Calculated properties

Nb₃In (110) [P4/mmm, no. 123], 9.6 Å film; DFT-LDA; electron work function 4.6 eV
Cu₂Al (001) [Cmcm, no. 63], 10.6 Å film; DFT-LDA; electron work function 4.9 eV
Ta5Rh4Pt [P4/mmm], (110) surface, 4.0 Å film; hybrid DFT (HSE06); electron work function 4.1 eV
MgSnP (10-11) [R-3m, no. 166], 7.6 Å film; rVV10; electron work function 4.3 eV
Ti5FeN6 [C2/m], (010) surface, 13.4 Å film; HSE12s (remark: not the ground state; doubtful: this k-mesh is coarse for a metal); electron work function 3.3 eV
YSc₄Hf (110) [Amm2, no. 38], 8.3 Å film; DFT (PBEsol); electron work function 3.2 eV
TaMo₆ (11-20) [R-3, no. 148], 17.6 Å film; r2SCAN+SOC; electron work function 4.2 eV
TaMnTe₂ [P2₁/c, no. 14], 2D sheet, 2 layers; DFT-LDA; electron work function 4.5 eV
Hf5N4 [I4/m], (100) surface, 7.1 Å film; r2SCAN+D3(BJ); electron work function 2.7 eV
Ti₄MoIr₃ (100) [I4/mmm, no. 139], 6.6 Å film; DFT-LDA; electron work function 4.3 eV
LaFeSi₂ (001) [Cmcm, no. 63], 6.0 Å film; DFT (PBEsol); electron work function 3.6 eV
NbRuGe [P-6m2], (11-20) surface, 6.4 Å film; DFT (PBEsol); electron work function 4.6 eV